Simulation summary

Cr(CO)$_{6}$/α-quartz SiO$_{2}$(0001), geminal silanol density 9.7 nm⁻², molecular adsorption, coverage 0.70 nm⁻² by HSE06-D3//r2SCAN+rVV10 (remark: the same calculation in r2SCAN+rVV10 missed its lab check) → ΔE$_{ads}$ (negative means binding) -0.52 eV
w-ZnO:Mg with Mg at 66.7% of cation sites, (0001) monodomain film, in-plane biaxial strain -3%, a single quasi-random Mg$_{32}$Zn$_{16}$O$_{48}$ configuration by r2SCAN meta-GGA (remark: not checked against measurements) → e$_{33}$ 1.10 C/m², e$_{31}$ -0.73 C/m², e$_{15}$ -0.59 C/m², effective thin-film piezoelectric coefficient e$_{31}$,f -1.21 C/m²